Simulation summary

r2SCAN+D3(BJ) gives Nb2S6V (P-31m) a D(E) averaged from about 0.4 eV below to about 0.4 eV above E_F of 0.437 states/eV per atom, a spin polarization P close to the Fermi level of 23.02 %, a maximum atom-resolved spin moment of 1.631 μB and a mixing enthalpy with respect to P-3m1 VS2 and P-3m1 NbS2 of -12.48 meV/atom.
optB88-vdW predicts that NbPt3 (P21/m) has a D(E) averaged from about 0.4 eV below to about 0.4 eV above E_F of 0.537 states/eV per atom.
DFT (PBEsol) gives Ge4Ni5Pd3 (Pm) a D(E) averaged from about 0.4 eV below to about 0.4 eV above E_F of 0.498 states/eV per atom.
r2SCAN+D3(BJ)-ATM predicts that a neutral W monovacancy (next to 3 Mo, 3 Ta and 2 W) in Mo4Ta4W3 (C2/m) (supercell of 44 atoms) has a D(E) averaged from about 0.4 eV below to about 0.4 eV above E_F of 0.599 states/eV per atom.
HISS predicts that Cd at the In position in CrHf2In (P4/mmm) (1 of 8 replaced) has a D(E) averaged from about 0.4 eV below to about 0.4 eV above E_F of 0.330 states/eV per atom.
r2SCAN+rVV10 gives IrTa (Pmma) a D(E) averaged from about 0.4 eV below to about 0.4 eV above E_F of 0.727 states/eV per atom.
DFT (PBEsol) gives AlBa2Ga2In5 (P-4m2) a D(E) averaged from about 0.4 eV below to about 0.4 eV above E_F of 0.306 states/eV per atom and a mixing enthalpy with respect to P-4m2 Ba2In5Al3 and P-4m2 Ba2In5Ga3 of -0.578 meV/atom.
HISS gives Sb substituting for Sn in LaPtSn (P31m) (1 in 9) a D(E) averaged from about 0.4 eV below to about 0.4 eV above E_F of 0.304 states/eV per atom.
DFT (r2SCAN) gives AgLa2Rh4Sn3 (C222) a D(E) averaged from about 0.4 eV below to about 0.4 eV above E_F of 0.554 states/eV per atom.
vdW-DF-cx gives Co7Cu (R-3m) a D(E) averaged from about 0.4 eV below to about 0.4 eV above E_F of 1.108 states/eV per atom, a spin polarization P close to the Fermi level of -63.09 % and a maximum atom-resolved spin moment of 1.615 μB.
DFT (r2SCAN) gives Ag4Sc5Tl (P4/mmm) a D(E) averaged from about 0.4 eV below to about 0.4 eV above E_F of 0.849 states/eV per atom.
hybrid DFT (HSE06) gives a neutral C monovacancy (site 1 of 2) in C4OTi5 (R-3m) (supercell of 40 atoms) a D(E) averaged from about 0.4 eV below to about 0.4 eV above E_F of 0.258 states/eV per atom.
GAM predicts that a neutral Ir vacancy in V7Ir (I4/mmm) (32-atom cell) has a D(E) averaged from about 0.4 eV below to about 0.4 eV above E_F of 1.215 states/eV per atom.
r2SCAN-L gives CoGa3Sc (Pm-3m) a D(E) averaged from about 0.4 eV below to about 0.4 eV above E_F of 0.476 states/eV per atom.
HISS predicts that Rh26Zr (Fm-3m) has a D(E) averaged from about 0.4 eV below to about 0.4 eV above E_F of 0.815 states/eV per atom.
DFT (LDA) gives Pt at the Au position (site 2 of 4) in AgAu4Cu2Sn5 (P3m1) (1 of 12 replaced) a D(E) averaged from about 0.4 eV below to about 0.4 eV above E_F of 0.382 states/eV per atom.
optB88-vdW predicts that Sb at the S position (next to 3 Nb) in NbPtS4 (P-3m1) (1 of 16 replaced) has a D(E) averaged from about 0.4 eV below to about 0.4 eV above E_F of 0.338 states/eV per atom.
r2SCAN+SOC gives a neutral Au interstitial in AuBiSr2 (P4/mmm) (supercell of 32 atoms) a D(E) averaged from about 0.4 eV below to about 0.4 eV above E_F of 0.321 states/eV per atom.
DFT (PBEsol) predicts that LaAg3In2 (P63/mmc) (remark: doubtful) has a D(E) averaged from about 0.4 eV below to about 0.4 eV above E_F of 0.369 states/eV per atom.
DFT (r2SCAN) gives Hf at the Pd position in L12 Cu3Pd (1 of 8 replaced) a D(E) averaged from about 0.4 eV below to about 0.4 eV above E_F of 0.363 states/eV per atom.
DFT (PBEsol) gives Hf substituting for Zr in ZrTiVN3 (P3m1) (1 in 4) (remark: doubtful: the cells may differ in a second way, such as a distortion that only some of them made, so their differences needn't come from the stated change) a D(E) averaged from about 0.4 eV below to about 0.4 eV above E_F of 0.499 states/eV per atom.
DFT (PBEsol) predicts that C6Ge5Si3 (Cm) has a D(E) averaged from about 0.4 eV below to about 0.4 eV above E_F of 0.114 states/eV per atom.
DFT (PBEsol) predicts that CaFeNiSi2 (I-4m2) has a D(E) averaged from about 0.4 eV below to about 0.4 eV above E_F of 0.587 states/eV per atom.
DFT (LDA) predicts that Ga at the Si position in Ag3SiTe4 (I-42m) (1 of 5 replaced) has a D(E) averaged from about 0.4 eV below to about 0.4 eV above E_F of 0.504 states/eV per atom.